First-principles data

ScInAl2O6 (Cm, no. 8) by PBEsol (remark: doubtful: the cell and its end members may not have kept one structure) => excess enthalpy over a mechanical mixture of Cm InAlO3 and Cm ScAlO3 27.60 meV atom⁻¹